PBE+D3(BJ) gives neutral W on the Mo site (W(Mo)) (next to 3 S and 3 Se) in WMoSSe₃ (No. 8) (24-atom cell, from the pure elements) a formation energy E_f of 0.27 eV.
MS2 predicts that a (001)-oriented surface of TiGe₂O₆ (No. 5) (17.6 Å film) has a calculated band gap Eg of 4.28 eV.
DFT-PBEsol predicts that a (11-20)-oriented film of tantalum nitride (TaN) (about 7 Å thick, with V for the outermost Ta) has a mean nearest-neighbor separation of 2.085 angstrom, a geometric thickness (center to center of the outermost atoms) of 5.428 angstrom and a substituent–host NN distance in the slab of 1.959 angstrom.
AM05 gives a B atom occupying a C lattice site (B(C)) (site 2 of 3) in NbTi₃C₄ (No. 47) (25% B) a density of states N(E) averaged over approximately EF ± 0.4 eV of 0.193 states/eV per atom.